formula & symmetry & system & functional & remark & result \\
\hline
amorphous In-Ga-Zn-O (In:Ga:Zn = 3:1:1) & - & O atom (bonded to 4 In; 3.13 Å from the defect) at an O vacancy with one H 2.7 Å away (charge -1; as H on metal; the missing O was bonded to 2 In and 1 Ga; the metals nearest to the vacant site are In at 1.5 Å, Ga at 1.7 Å, In at 2.9 Å, Zn at 3.2 Å and In at 3.3 Å) & HSE06 on r2SCAN geometries & such values missed their lab check; a learned potential made the glass; metals trap two of the electrons, and in HSE06 such forms are almost never as stable as charge +1; includes a lasting rearrangement of the glass & ¹⁷O quadrupole coupling constant (C_Q) 3.18 MHz \\
adsorbate-free Cu(100) & - & O atom (bonded to C, and to 2 Cu of the surface; one of 2 alike) of intact adsorbed Mo(CO)6, adsorbed at an areal density of 0.99/nm² & r2SCAN ΔSCF on r2SCAN+rVV10 geometries & not checked against measurements; at best metastable, as a reacted form is lower & O 1s XPS chemical shift (work function of the adsorbate-free surface added) from O bound to C in gas-phase molybdenum hexacarbonyl -3.89 eV; initial-state part of the O 1s shift (relative to O bonded to C in gaseous hexacarbonylmolybdenum, after adding the adsorbate-free surface's work function) -0.50 eV; final-state (screening) part of the O 1s shift (relative to O bonded to C in gaseous hexacarbonylmolybdenum, after adding the adsorbate-free surface's work function) -3.39 eV \\
Mn solute at the bcc Mo Σ17(530)[001] STGB & - & substitutional at Mo site, 3.46 solute atoms/nm² & DFT-LDA & the functionals differ on the solute's moment & local magnetic moment on the Mn solute 0.00 μB \\
Co at the Σ3 (112) symmetric tilt boundary with a [1-10] tilt axis in fcc rhodium & - & substitutional at Rh site, 1.41 solute atoms/nm² & PBEsol + Landauer transport & the same calculation in r2SCAN missed its lab check on pure metals' clean boundaries; what a magnetic solute adds depends strongly on the functional; may not be converged & excess specific resistance relative to the clean boundary 0.017 fΩ m²; resistance-area product 0.402 fΩ m²; average electron reflection coefficient 48.0 %; G/A (Landauer) 1.194 ×10¹⁵ S/m² \\
amorphous In-Ga-Zn oxide (In:Ga:Zn = 1:3:6) & - & O atom (bonded to 1 In, 1 Ga and 2 Zn; 2.90 Å from the defect) at an O vacancy holding one H (charge +1; as H on metal; the missing O was bonded to 1 Ga and 3 Zn; nearest metals Ga at 1.7 Å, Zn at 2.0 Å, Zn at 2.1 Å, Zn at 2.6 Å and Zn at 3.4 Å) & LAK on r2SCAN geometries & such values missed their lab check; a learned potential made the glass & ¹⁷O quadrupole coupling constant (C_Q) -2.99 MHz \\
H-terminated Ge(100)-(2×1) (one H on each dimer atom) after adsorption of 3.1 O per nm² & - & removal of one surface atom as GeO(g), 1.28 nm² surface cell & r2SCAN+rVV10 & not checked against measurements; a rebuilt layer, which a real surface needn't reach; an upper bound & ΔE_rem (minimum over sites found, any ligands supplied by the surface) 4.02 eV \\
shorted Hf0.5Zr0.5O2-based FeCAP (Pca21 phase, (111) orientation) with Pt(111) electrodes & - & 6 cation planes thick, ordered alloy, fcc Pt strained to fit the film, abrupt single-domain model, polarization counted from cubic fluorite, with 1 O added for each outermost cation at its top interface, polarized away from the top interface & RPBE on r2SCAN+rVV10 geometries & not checked against measurements; an electrode reconstructed; an energy is sensitive to the k-mesh; an electrode reconstructed in the reference capacitor; includes any change in the interface's reconstruction & oxidation energy of the stoichiometric interface (relative to O2 at 0 K, uncorrected) -0.19 eV per O added \\
aqueous Zr(OH)3-OZr(OH)3 + HF2⁻ reaction (Zr–O cleavage, ZrO2 cluster model) & - & pathway with the entering group first bound to the metal, at 1 M etchant with 4 more explicit waters & r2SCAN-D4/SMD//B3LYP-D4 & this method missed its lab check; the change with temperature is unreliable; the metal has fewer neighbors than in many solids, so may react far more easily than its film; the metal may hold too few waters; ωB97M-V's barriers on metals are below measured ones; forms with a further bridge, which can be much lower, were left out & log10 of the per-bond transition state theory rate in s⁻¹ at 80 °C in 1 M etchant 5.5 \\
reaction Ir(hfac)(CO)2(g) + NH3(g) → Ir(s) + 2 CF3CHO(g) + HCN(g) + 2 CO(g) + 1/2 H2(g) & - & hfac: hexafluoroacetylacetonate & ωB97M(2) with measured sublimation enthalpies & the same calculation in ωB97M-V missed its lab check & change in enthalpy on reaction, ΔH, at 298 K 3.66 eV \\
4H-SiC & - & defect pair of substitutional phosphorus on the carbon site and substitutional scandium on the silicon site, 4H polytype, charge +1, spin 1/2, on the quasi-cubic site of C and the quasi-cubic site of Si, about Cs symmetry, nucleus: Sc with 4 C at 2.07 to 2.37 Å and 1 P at 2.43 Å, part of the defect, 2.14 Å from the atom with the most spin & PBEsol on HSE06 geometries & transition-metal guests' couplings missed their lab check & ⁴⁵Sc isotropic hfc constant -0.94 MHz; (A∥ − a_iso)/2 for the ⁴⁵Sc nucleus 23.6 MHz \\
amorphous InGaO_x (In/Ga = 1/2) & - & O atom (neighbours Ga at 1.91 Å (which has 4 O), Ga at 1.93 Å (5 O), In at 2.05 Å (5 O); 1.44 Å from the defect) at an O vacancy (charge +2; the missing O was bonded to 1 In and 2 Ga; nearest metals Ga at 1.7 Å, Ga at 2.0 Å, In at 2.5 Å, Ga at 3.0 Å and Ga at 3.0 Å), broadening = 1 eV, energy calibrated to expt. ZnO peak & r2SCAN with half a core hole & such values missed their lab check; a learned potential made the glass & O K-edge absorption onset at a cross section of 0.25 Mb 532.21 eV; O K-edge XAS centroid (528–548 eV) 538.89 eV; photon energy of the 1st of 4 absorption maxima at the oxygen K edge 534.9 eV; O K-edge XAS peak position (peak 2 of 4) 536.5 eV; E_peak (O K-edge absorption, peak 3 of 4) 539.1 eV; O K-edge XAS peak position (4th of 4 peaks) 546.0 eV \\
cubic AlNi & Pm-3m & vacancy-mediated migration of yttrium, substitutional on the Al site, paired with V_Al & optB86b-vdW on r2SCAN geometries & the same calculation in r2SCAN missed its lab check & diffusion activation energy at constant vacancy concentration 1.39 eV \\
ZnInGaO4 & R3m & Gd on Ga's site, ordered model, neutral, averaged over directions & HSE06 (partly with r2SCAN force constants) + T-matrix and Boltzmann transport & the same calculation in r2SCAN missed its lab check; the real, disordered material conducts heat much less well & κph (T = 300 K, n_def = 1 × 10¹⁷ cm⁻³) 24.6 W/mK; lattice component of the thermal conductivity at room temperature with 1 × 10¹⁸ defects per cm³ 24.5 W/mK; lattice heat conductivity for 1 × 10¹⁹ defects per cubic centimeter at room temperature 23.7 W/mK; phonon thermal conductivity at room temperature and a defect density of 1 × 10²⁰ cm⁻³ 19.8 W/mK; lattice part of the thermal conductivity at room temperature with 1 × 10²¹ defects per cm³ 12.1 W/mK \\
a free-standing (001) film of 6 cation layers cut from tetragonal (P42/nmc) Hf0.5Zr0.5O2 & - & indexed on a 3.6 × 3.6 × 5.2 Å cell, Hf and Zr in alternate planes, with 1 HF taken up on each face per 26 Å² cell & r2SCAN+rVV10 & not checked against measurements; the film left that phase as it relaxed, and what it became depends on the search; sensitive to the arrangement of H & layer-resolved ECoN, cation layer 1 from the higher-E_vac surface 6.1; layer-resolved ECoN, cation layer 2 from the higher-E_vac surface 6.6; layer-resolved ECoN, cation layer 3 from the higher-E_vac surface 6.6; layer-resolved ECoN, cation layer 4 from the higher-E_vac surface 6.6; layer-resolved ECoN, cation layer 5 from the higher-E_vac surface 6.6; layer-resolved ECoN, cation layer 6 from the higher-E_vac surface 6.0 \\
bixbyite Y2O3 & - & substitutional silicon on the yttrium site, Y site, CN = 6 (O), d_avg = 2.28 Å, M = 0 μB (q = +1), 1 μB (q = 0) & DD-r2SCAN & one charge is never the lowest (negative U); the host also self-traps holes; such values missed their lab check & vertical photoluminescence energy for hole capture at charge 0 4.43 eV; E_abs for hole photoemission to the valence band from q = +1 (vertical) 6.74 eV \\
Ag diffusion along the coincidence interface of Cu(111) with C-terminated 3C-SiC(-1-1-1) & - & matched at 13:9 surface cells, rotated by 13.9°, SiC strained by -1.4% and -1.4% & r²SCAN & this method missed its lab check; an idealized interface & Arrhenius activation energy for diffusion along [-101], including any point-defect formation term 1.29 eV; Arrhenius activation energy for diffusion along [1-21], including any point-defect formation term 1.29 eV; activation energy difference relative to bulk diffusion, along the easiest direction -0.51 eV; lowest grain-boundary diffusion activation energy relative to bulk, including the segregation energy -0.55 eV \\
WSe2 & - & selenium recoil atom, 2H, bonded to 3 W, 150 atoms at 0 K, r2SCAN+rVV10 lattice, kick [0.7 0.3 -1 0.48], 31° off bond, 0.9 Å impact parameter with the Se atom 4.6 Å ahead, one run after a 67.5 eV kick & r2SCAN molecular dynamics & - & recoil atom kinetic energy after 61.02 fs 9.19 eV; recoil atom kinetic energy after 93.95 fs 5.47 eV; recoil atom kinetic energy after 140.2 fs 0.36 eV; recoil atom kinetic energy after 206.88 fs 1.80 eV; recoil atom kinetic energy after 308.22 fs 0.58 eV; recoil atom kinetic energy after 463.01 fs 0.79 eV \\
substitutional carbon (C_O) near the interface in an amorphous Al2O3-on-InGaZnO4 stack, both layers amorphous & - & z = 0.1 Å into amorphous InGaZnO4, with z = 0 at interface 2 & TASK & one site in one model; shallow levels aren't counted; includes a wider rearrangement of the stack; its depth differs with its charge & preferred charge state for a Fermi level at the valence band top of amorphous InGaZnO4 6 e; thermodynamically stable charge state for EF at the a-InGaZnO4 CBM 0.00 e \\
O interstitial near the amorphous Al2O3/amorphous InGa3Zn2O8 interface & - & 0.8 Å past interface 1 into the amorphous InGa3Zn2O8, for q = +1 bound to 1 O + 1 Zn, for q = -2 bound to 1 Al + 1 Ga + 1 Zn & HSE & one site in one model & total spin magnetization in charge state +1 1 μB; shortest interatomic distance from the O atom to a bonded neighbor, O, charge state +1 1.299 angstrom; partial charge of the oxygen atom from intrinsic atomic orbitals, charge state +1 -0.28 e; Hirshfeld spin moment of the O atom carrying the most spin, charge state +1 0.51 μB \\
monoclinic HfO2 & P2_1/c & defect pair of substitutional lanthanum on the hafnium site and the hydrogen interstitial, charge +1, C1 symmetry, local vibrational mode: the highest of 2, mainly a stretch of O-H & r²SCAN & rough, as the stretch pulls hard on its neighbours & change in harmonic wavenumber upon deuteration at the defect's H site -955.7 cm-1; ν(H)/ν(D) (harmonic, H → D at the defect) 1.376; Δω_harm (¹⁶O → ¹⁸O at an O site 0.98 Å from the defect H) -10.7 cm-1 \\
amorphous In-Ga-Zn-O (In:Ga:Zn = 4:1:1) & - & In atom (bonded to 6 O at 2.12 to 2.31 Å), no defects, quench #6 & HSE06 on r2SCAN geometries & such values missed their lab check, which had only other elements; a learned potential made the glass & ¹¹⁵In NQCC (C_Q) 147 MHz \\
OH-terminated amorphous SiO2 (4.1 OH nm⁻²) & - & reaction O-H* + Si3H8 → O-SiH2(SiH3)* + SiH4 (first ligand exchange), 1.45 nm² supercell & transition-state theory on HSE06-D3(BJ)//r2SCAN+rVV10 with a ωB97M-V cluster correction & r2SCAN+rVV10 missed its lab check on barriers; one patch of a glass that a learned potential made & common logarithm of the reaction rate in s⁻¹ per open site under 1 Torr of reactant gas at 100 °C -15.9; common logarithm of the reaction rate in s⁻¹ per open site under 1 Torr of reactant gas at 200 °C -12.6; common logarithm of the reaction rate in s⁻¹ per open site under 1 Torr of reactant gas at 300 °C -10.4; common logarithm of the reaction rate in s⁻¹ per open site under 1 Torr of reactant gas at 400 °C -8.8; log10 of the rate constant (s⁻¹) for reaction from the adsorbed state at 100 °C -13.8; log10 of the rate constant (s⁻¹) for reaction from the adsorbed state at 200 °C -8.4 \\
amorphous InGaO_x (In/Ga = 1/1) & - & Ga atom (bonded to 4 O; 3.67 Å from the defect) at interstitial H (charge +1; as a hydroxyl; nearest metals Ga at 2.3 Å, Ga at 2.5 Å, In at 2.7 Å, In at 2.8 Å and Ga at 3.3 Å) & LAK on r2SCAN geometries & such values missed their lab check; a learned potential made the glass; includes a lasting rearrangement of the glass & gallium-71 quadrupolar coupling C_Q 20.9 MHz \\
wurtzite GaN & - & defect pair of substitutional calcium on the gallium site and substitutional phosphorus on the nitrogen site, μ_tot(q = +3) = 0 μB, μ_tot(q = +2) = 1 μB, q = +3 in a metastable atomic configuration & HSE & it has rearranged away from the named sites; one charge is never the lowest (negative U); the same atoms are lower as another defect; from an extrapolated curve; such barriers missed their lab check, and real ones can be far lower & classical electron capture barrier at charge +3 from the configuration coordinate diagram 2.45 eV \\
Ga-doped polar orthorhombic ZrO2 (Pca2₁) with Ga on 6.25% of cation sites and charge-compensating vacancies on 1.56% of O sites & - & epitaxially strained to the (001) plane of the polar phase at -3% biaxial strain, in its own lowest-energy orientation, single Zr30Ga2O63 SQS & HSE06 on r2SCAN+rVV10 geometries & not checked against measurements & calculated bandgap (counting any defect levels) 5.14 eV \\
TiSi2O6 in non-crystalline form & - & one Xe atom, most stable site in a single supercell, center 3.02 Å from the nearest unperturbed host atom, shortest guest–host distance d(Xe–O) = 3.22 Å & PBE0-D3(BJ) on r2SCAN+rVV10 geometries & not checked against measurements; a learned potential made the glass & E_sol (vs. free gas, < 0 if bound) -0.23 eV \\
Ba/Ta co-doped tetragonal HfO2 (P42/nmc) with 6.25% Ba and 12.5% Ta on the cation sites & - & unstressed, disorder represented by a single Hf26Ta4Ba2O64 quasirandom cell & r2SCAN+rVV10 & the tetragonal cell is distorted, and is tetragonal only on average & mean Born effective charge on Ta atoms 6.20 e; mean Born effective charge on Hf atoms 5.26 e; mean Born effective charge on Ba atoms 2.88 e; mean Born effective charge on O atoms -2.61 e \\
WO3 in non-crystalline form & - & reaction W-O + H2S → W-SH + H-O of one molecule with one W-O bond, single reaction site picked for a low TS: breaking bond 1.94 Å, first shell of attacked W 5 O, first shell of leaving O 2 W, angle at leaving atom 105° & r2SCAN on r2SCAN+rVV10 geometries & the same calculation in r2SCAN+rVV10 missed its lab check on reaction energies; a learned potential made the glass; other bonds change too; its cells are open ones, with large voids; the search is unsure in glasses with a metal; the attacked bond doesn't fully break; counted from a lower form of the glass & E(product) − E(empty glass) − E(free molecule) -0.50 eV \\
amorphous In-Ga-Zn oxide (In:Ga:Zn = 5:1:6) & - & O atom (neighbours Ga at 1.89 Å (which has 4 O), In at 2.16 Å (4 O), In at 2.30 Å (5 O), In at 2.39 Å (5 O); 2.77 Å from the defect) at interstitial H (charge -1; as H on metal; nearest metals Zn at 1.6 Å, In at 2.0 Å, In at 3.3 Å, In at 3.3 Å and Zn at 3.4 Å) & r²SCAN & not checked against measurements; a learned potential made the glass; usually not the lowest form at this charge; without the cell's charged background, about 0.2 eV higher per unit of positive charge; with the core hole its sign may differ & initial-state contribution to the O 1s binding energy shift from the average over O atoms in the defect-free film 0.20 eV; initial-state O 1s core-level binding energy shift relative to the same atom in the defect-free structure 0.66 eV \\
Sn_2/β-Si3N4(10-10) with surface NH2 and NH densities of 4.5 and 4.5 nm⁻², respectively & - & without surface reaction & rev-vdW-DF2 & the same calculation in r2SCAN+rVV10 missed its lab check; may include a change of the surface itself & heaped or upright form energy, taken relative to the flat-lying form 0.71 eV \\
alpha-Al2O3 & R-3c & defect pair of substitutional carbon on the oxygen site and substitutional zirconium on the aluminum site, lowest-energy configuration for each charge state & DD-r2SCAN & not checked against measurements & relaxation volume ΔV_rel of the 0 charge state 15.6 Å^3 \\
zinc-blende GaP & - & substitutional nickel on the gallium site, spin magnetic moments of 3 and 2 μB in charge states 0 and -1, respectively & HISS & - & ΔQ (0/-1) 1.86 amu^½ Å; maximum displacement of any atom between the q = 0 and q = -1 geometries 0.14 angstrom \\